First-principles data

At the scalar-relativistic ωB97M-V level, an isolated system of one neutral selenium atom and one neutral mercury atom (energies in the center-of-mass system, classical scattering by the repulsive branch of the lowest state identified) (remark: not checked against measurements) shows a diffusion cross-section Q⁽¹⁾ at E = 100 eV of 4.94 Å², a diffusion cross-section Q⁽¹⁾ at E = 300 eV of 3.24 Å², a diffusion cross-section Q⁽¹⁾ at E = 1000 eV of 1.86 Å² and a diffusion cross-section Q⁽¹⁾ at E = 3000 eV of 1.02 Å².
At the optB88-vdW//rev-vdW-DF2 level, Ir(EtCp)(cod) adsorbed on Ir(111) precovered with 1.2 (EtCp) per nm² (1.61 nm² cell, cod: 1,5-cyclooctadiene) (remark: the same calculation in rev-vdW-DF2 missed its lab check on clean surfaces) shows an adsorption energy (negative values indicate binding) of -1.64 eV.
According to RPBE//r2SCAN+rVV10, the reaction MoOF4 → MoOF3* + F* on Ru(0001) (clean surface) (1.01 nm² of surface per supercell) (remark: not checked against measurements) has a reaction energy from the separated reactants to the adsorbed products of -0.52 eV.
At the r2SCAN+rVV10 level, the reaction SiMe3(NMe2) → SiMe3* + NMe2* (dissociative adsorption) on bare rutile SnO2(110) (slab model with a 1.29 nm² lateral cell) (remark: this method missed its lab check on barriers; a spin crossing wasn't calculated; sensitive to the slab's thickness; the path was followed in a higher electronic state) shows an activation energy with respect to the adsorbed reactant of 0.84 eV, a transition-state energy relative to the separated reactants of -0.98 eV and an overall energy barrier (largest rise from any state to a later one) of 0.84 eV.
At the r2SCAN-D4/SMD//B3LYP-D4 with no outer waters level, the binding of neutral HNO$_2$ to [Ti(OH)$_4$(H$_2$O)$_2$] in water yielding [Ti(NO$_2$)(OH)$_3$(H$_2$O)] and 2 H$_2$O (ligand, in any protonation state: nitrite) (remark: not checked against measurements, and ωB97M-V/SMD's mean absolute error on binding constants is 8.1 log units) shows a logarithm of the equilibrium constant (log_10 K) at 25 °C of 5.8.
At the PBEsol on r2SCAN+rVV10 geometries level, a vacancy of O at the 180° domain wall on (010) in polar orthorhombic (Pca21) Hf0.5Zr0.5O2 (with the tetragonal pattern kept and the polar layers in register, cations ordered in planes that alternate along c, charge +2, defect at (0.25, 0.25, 0.25) of the non-polar parent's cell, 4-fold O site, one defect per 53 Å² of wall, wall moving with oxygen staying in its cation tetrahedron) (remark: not checked against measurements) shows a DW migration barrier, defect-free, same wall area of 0.127 eV.
At the transition-state theory on rev-vdW-DF2//r2SCAN+rVV10 level, MoOCl4 adsorbed on a full inhibitor layer of aniline (bound by aniline + OH* → C6H6N* + H2O; 4.5 per nm²) on non-crystalline Al$_2$O$_3$ with 7.2 surface OH groups per square nanometer (1.11 nm² of surface per supercell) (remark: not checked against measurements; one patch of a glass that a learned potential made; the adsorbed precursor is ionized, so this holds only at about one per cell; the slab has a lower form; with estimated vibrations) shows an activation energy of non-dissociative desorption at 400 °C (Arrhenius) of 0.52 eV, a log10[k$_{des}$,mol (s⁻¹)] at 250 °C of 11.2, a log10[k$_{des}$,mol (s⁻¹)] at 400 °C of 12.4 and a log10[k$_{des}$,mol (s⁻¹)] at 550 °C of 13.1.
At the PBEsol on r2SCAN geometries level, dissolved Mo in NbN (P-6m2) (rich limits set by the pure elements or spontaneous vacancies, ignoring other compounds) (remark: the same calculation in r2SCAN missed its lab check) shows a Q (V_Nb mechanism, equilibrium, Nb-rich, from the most stable site) of 6.88 eV and a N-rich equilibrium activation enthalpy of diffusion via V_Nb, with its most stable site as the zero of energy of 4.22 eV.